First-principles data

We ran PET-OMat-S (machine-learned potential) on BGa2As2Sb in P3m1 and found that its shear modulus (Hill average) is 45.36 GPa, its Young's modulus (Hill average) is 111.3 GPa, its elastic constant C11 is 134.1 GPa, its elastic constant C12 is 36.34 GPa, its elastic constant C13 is 30.06 GPa and its elastic constant C33 is 150.7 GPa.
We ran PET-OMAD-S (machine-learned potential) on half-Heusler LiCaP and found that its shear modulus (Hill average) is 15.23 GPa, its Young's modulus (Hill average) is 41.04 GPa, its elastic constant C11 is 81.70 GPa, its elastic constant C12 is 26.52 GPa, its elastic constant C44 is 10.00 GPa and its Poisson's ratio (Hill average) is 0.348.
We ran PET-OMat-S (machine-learned potential) on InB5P6 in R3 and found that its shear modulus (Hill average) is 102.0 GPa, its Young's modulus (Hill average) is 241.3 GPa, its elastic constant C11 is 267.3 GPa, its elastic constant C12 is 75.04 GPa, its elastic constant C13 is 36.18 GPa and its elastic constant C33 is 311.4 GPa.
We ran SevenNet-0 (machine-learned potential) on MgHfIrIn in F-43m and found that its shear modulus (Hill average) is 13.18 GPa, its Young's modulus (Hill average) is 38.24 GPa, its elastic constant C11 is 149.5 GPa, its elastic constant C12 is 118.9 GPa, its elastic constant C44 is 11.92 GPa and its Poisson's ratio (Hill average) is 0.451.
We ran r²SCAN on MgHgIn2F10 in P-1 and found that its shear modulus (Hill average) is 16.34 GPa, its Young's modulus (Hill average) is 42.12 GPa, its Poisson's ratio (Hill average) is 0.289, its longitudinal speed of sound in a polycrystal is 3.190 km/s and its transverse speed of sound in a polycrystal is 1.738 km/s.
We ran Stillinger-Weber (force field) on Zn4Te3Se in P-43m and found that its shear modulus (Hill average) is 25.75 GPa, its Young's modulus (Hill average) is 68.14 GPa, its highest zone-centre vibration of the computed cell is 301.6 cm⁻¹, its energy of mixing from ZnTe and ZnSe in the F-43m structure is 10.24 meV/atom, its Poisson's ratio (Hill average) is 0.323 and its longitudinal speed of sound in a polycrystal is 4.203 km/s.
We ran GGA-PBEsol on In4PAs2Sb in I-4 and found that its shear modulus (Hill average) is 25.63 GPa, its Young's modulus (Hill average) is 66.41 GPa, its elastic constant C11 is 76.80 GPa, its elastic constant C12 is 42.82 GPa, its elastic constant C13 is 42.89 GPa and its elastic constant C33 is 76.45 GPa.
When LiCa2NSe in P4/mmm is calculated with PET-MAD-S 1.6+D3(BJ) (machine-learned potential), the shear modulus (Hill average) is 54.07 GPa, the Young's modulus (Hill average) is 126.6 GPa, the elastic constant C11 is 154.7 GPa, the elastic constant C12 is 29.75 GPa, the elastic constant C13 is 23.31 GPa and the elastic constant C33 is 119.4 GPa.
When CaLaZn4 in Imm2 is calculated with PET-OMat-S (machine-learned potential), the shear modulus (Hill average) is 23.07 GPa, the Young's modulus (Hill average) is 59.62 GPa, the Poisson's ratio (Hill average) is 0.292, the longitudinal speed of sound in a polycrystal is 3.772 km/s, the transverse speed of sound in a polycrystal is 2.043 km/s and the elastic Debye temperature is 242.0 K.
When MoRu3Cu2 in P4/mmm is calculated with PET-MAD-S 1.6 (machine-learned potential), the shear modulus (Hill average) is 72.57 GPa, the Young's modulus (Hill average) is 195.5 GPa, the elastic constant C11 is 278.5 GPa, the elastic constant C12 is 164.2 GPa, the elastic constant C13 is 193.4 GPa and the elastic constant C33 is 254.5 GPa.
We ran PET-OMAD-S (machine-learned potential) on wolframite InNbO4 and found that its shear modulus (Hill average) is 61.51 GPa, its Young's modulus (Hill average) is 164.5 GPa, its Poisson's ratio (Hill average) is 0.337, its longitudinal speed of sound in a polycrystal is 6.340 km/s, its transverse speed of sound in a polycrystal is 3.142 km/s and its elastic Debye temperature is 457.7 K.
We ran EAM (force field) on CoCuNi2 in P2/m and found that its shear modulus (Hill average) is 75.54 GPa, its Young's modulus (Hill average) is 197.1 GPa, its highest zone-centre vibration of the computed cell is 314.9 cm⁻¹, its energy of mixing from CoNi3 and CoCu3 in the R-3m structure is 13.30 meV/atom, its Poisson's ratio (Hill average) is 0.304 and its longitudinal speed of sound in a polycrystal is 5.489 km/s.
We ran PET-OMat-S (machine-learned potential) on Ca2Rh3In in R-3m and found that its shear modulus (Hill average) is 39.02 GPa, its Young's modulus (Hill average) is 103.3 GPa, its elastic constant C11 is 153.7 GPa, its elastic constant C12 is 66.09 GPa, its elastic constant C13 is 65.94 GPa and its elastic constant C33 is 176.2 GPa.
When BeMgSn2P4 in I-42m is calculated with PET-OMat-S+D3(BJ) (machine-learned potential), the shear modulus (Hill average) is 37.42 GPa, the Young's modulus (Hill average) is 95.02 GPa, the elastic constant C11 is 108.2 GPa, the elastic constant C12 is 51.80 GPa, the elastic constant C13 is 52.84 GPa and the elastic constant C33 is 90.01 GPa.
We ran vdW-DF2 on Ag2HfBr6 in P-31m and found that its shear modulus (Hill average) is 4.68 GPa, its Young's modulus (Hill average) is 12.74 GPa, its elastic constant C11 is 31.18 GPa, its elastic constant C12 is 17.85 GPa, its elastic constant C13 is 6.38 GPa and its elastic constant C33 is 20.98 GPa.
When NbTi4Mo in P3m1 is calculated with PET-OMat-S (machine-learned potential), the shear modulus (Hill average) is 15.69 GPa, the Young's modulus (Hill average) is 45.25 GPa, the elastic constant C11 is 151.5 GPa, the elastic constant C12 is 136.8 GPa, the elastic constant C13 is 106.1 GPa and the elastic constant C33 is 176.7 GPa.